crystal, symmetry, case, theory, result
MgZrIrTl, F-43m, on the lattice of MgZrIrAl, evGW0@r2SCAN, calculated band gap 1.26 eV
VMoC, "Cmmm, no. 65", -, PBEsol, lowest optical-branch frequency at the BZ center (negative for an imaginary mode) -104.1 cm^-1